Simulation summary

LaYCo in Immm, at 2 GPa
functional: HSE06
remark: doubtful: the average over energy may be far from the value at the Fermi level itself, and can even change the other way
average DOS within approximately ±0.2 eV of the Fermi level: 0.623 states/eV per atom

CsF2 in I4/mmm
functional: HSE06
average DOS within approximately ±0.2 eV of the Fermi level: 0.401 states/eV per atom
average electron speed at the Fermi level: 5.765 10⁵ m/s